Simulation summary

Crystal, Space group, Case, Theory, Remark, Highest phonon wavenumber at q = 0 (without LO–TO splitting) [cm^-1]
Na2KPS4, I-42m, using the Na2TlPS4 cell parameters, PBEsol, without LO-TO splitting, 532
Cu2CdGeS3Se, Cm, -, SevenNet-0 (machine-learned potential), without LO-TO splitting, 321
K2CdF6, Fm-3m, -, HSE06, without LO-TO splitting, 481
K2AlO2F, P-3m1, -, PET-OMat-S (machine-learned potential), without LO-TO splitting, 634